| Crystal | Space group | expt. | Theory | Remark | Ratio of bulk modulus to shear modulus | Longitudinal sound velocity [km s⁻¹] | Transverse speed of sound [km s⁻¹] | Average sound velocity [km s⁻¹] | T<sub>D</sub> [K] | κ<sub>ph</sub>,min [W/m-K] |
|---|---|---|---|---|---|---|---|---|---|---|
| Sr-Ir-Zn compound SrIrZn<sub>3</sub> | P4/nmm | - | r2SCAN meta-GGA | metallic, and in good metals electrons carry most of the heat | 2.72 | 3.64 | 1.81 | 2.03 | 220 | 0.53 |
| Mg16PtAl12 | Cm | - | r2SCAN meta-GGA | metallic, and in good metals electrons carry most of the heat | 2.03 | 5.91 | 3.22 | 3.59 | 399 | 0.96 |
| iron tin fluoride (FeSn<sub>2</sub>F<sub>6</sub>) | P-1 | - | r2SCAN+U+rVV10 | - | 1.79 | 3.21 | 1.81 | 2.02 | 246 | 0.64 |
| BaSr2CrF8 | P-1 | - | r2SCAN+U | - | 1.97 | 4.38 | 2.41 | 2.68 | 314 | 0.79 |
| La<sub>4</sub>PTe<sub>3</sub> | I4/mmm | - | r2SCAN+rVV10 | metallic, and in good metals electrons carry most of the heat | 2.00 | 4.11 | 2.25 | 2.51 | 234 | 0.47 |
| Ca-Au-Ga compound Ca<sub>5</sub>Au<sub>4</sub>Ga | P4/mmm | - | r2SCAN meta-GGA | metallic, and in good metals electrons carry most of the heat | 2.12 | 3.40 | 1.83 | 2.04 | 212 | 0.48 |
| scandium zirconium titanium nitride (Sc<sub>3</sub>Zr<sub>2</sub>TiN<sub>6</sub>) | C2/m | - | r2SCAN meta-GGA | metallic, and in good metals electrons carry most of the heat | 1.35 | 9.28 | 5.66 | 6.25 | 830 | 2.3 |
| CaZrO3 | R3c | - | r2SCAN meta-GGA | - | 2.00 | 7.60 | 4.17 | 4.64 | 584 | 1.6 |
| niobium telluride (Nb<sub>2</sub>Te<sub>3</sub>) | P2<sub>1</sub>/m | - | r2SCAN meta-GGA | metallic, and in good metals electrons carry most of the heat | 1.44 | 3.32 | 2.00 | 2.21 | 224 | 0.47 |
| AuPS<sub>4</sub> | P-1 | - | r2SCAN+rVV10 | - | 1.91 | 2.59 | 1.44 | 1.60 | 162 | 0.35 |
| cesium rhodium oxide (Cs<sub>4</sub>RhO<sub>5</sub>) | I4 | - | r2SCAN meta-GGA | - | 2.13 | 2.91 | 1.57 | 1.75 | 183 | 0.42 |
| iridium indium boride (Ir<sub>9</sub>In<sub>5</sub>B<sub>4</sub>) | P-62m | - | r2SCAN meta-GGA | metallic, and in good metals electrons carry most of the heat | 2.27 | 4.73 | 2.49 | 2.78 | 332 | 0.87 |
| V-Ni-Pt compound V<sub>5</sub>NiPt<sub>4</sub> | P4/mmm | - | r2SCAN meta-GGA | metallic, and in good metals electrons carry most of the heat | 1.74 | 5.35 | 3.05 | 3.39 | 421 | 1.1 |
| Co<sub>2</sub>Ti<sub>3</sub>W(PO<sub>4</sub>)<sub>6</sub> | R3 | - | r2SCAN+U | - | 2.50 | 7.41 | 3.79 | 4.24 | 546 | 1.6 |
| ZrPdCu2 | Pmmn | - | r2SCAN meta-GGA | metallic, and in good metals electrons carry most of the heat | 3.61 | 4.80 | 2.16 | 2.44 | 295 | 0.84 |
| MgAlGe | Pnma | - | r2SCAN meta-GGA | metallic, and in good metals electrons carry most of the heat | 2.35 | 5.29 | 2.75 | 3.08 | 348 | 0.86 |
| NiF2 | Pbcn | NiF2 (rutile, P42/mnm): longitudinal speed of sound 6.147 km/s (300 K, isotropic Hill average from single-crystal elastic constants, ultrasonic pulse), transverse speed of sound 3.088 km/s (300 K, isotropic Hill average from single-crystal elastic constants, ultrasonic pulse), Debye temperature 461.9 K (300 K, from elastic constants, from Hill average sound velocities at room temperature, ultrasonic pulse) | r2SCAN+U | - | 2.53 | 6.08 | 3.09 | 3.47 | 465 | 1.4 |
| C<sub>8</sub>H<sub>6</sub>EuNO<sub>8</sub> | P-1 | - | r2SCAN+rVV10 | - | 2.21 | 3.77 | 2.00 | 2.24 | 303 | 0.89 |
| strontium ruthenium oxide (Sr<sub>11</sub>Ru<sub>10</sub>O<sub>33</sub>) | P-1 | - | r2SCAN meta-GGA | - | 1.98 | 6.59 | 3.62 | 4.04 | 519 | 1.4 |
| hafnium palladium antimonide (Hf<sub>2</sub>Pd<sub>9</sub>Sb) | P4/mmm | - | r2SCAN meta-GGA | metallic, and in good metals electrons carry most of the heat | 2.38 | 4.75 | 2.46 | 2.76 | 326 | 0.85 |
| Ta-V-W compound Ta<sub>6</sub>VW | I4/mmm | - | r2SCAN meta-GGA | metallic, and in good metals electrons carry most of the heat | 2.64 | 4.40 | 2.21 | 2.48 | 285 | 0.73 |
| cesium calcium bismuth antimonide (Cs<sub>2</sub>Ca<sub>2</sub>BiSb) | P4mm | - | r2SCAN+rVV10 | - | 2.18 | 2.66 | 1.42 | 1.59 | 134 | 0.25 |
| Hf-Mn compound Hf<sub>2</sub>Mn | Fd-3m | - | r2SCAN meta-GGA | metallic, and in good metals electrons carry most of the heat | 1.61 | 3.89 | 2.27 | 2.52 | 280 | 0.66 |
| Na<sub>2</sub>B<sub>2</sub>S<sub>5</sub> | Pnma | - | r2SCAN meta-GGA | - | 2.20 | 3.68 | 1.96 | 2.19 | 234 | 0.55 |